Computed values

With DFT (PBEsol), we obtain for Bi2O2Se (I4/mmm, #139) (uniaxial strain ∥ [001]: +1.5%, transverse dimensions constant) an energy relative to the unstrained cell of 1.627 meV/atom and a uniaxial stress, positive in tension of 1.807 GPa.
With WC, we obtain for ZnCdO2 (Cm, #8) (strained +3.38% in shear between [010] and [100]) an energy relative to the unstrained cell of 0.769 meV/atom and a shear stress of 0.517 GPa.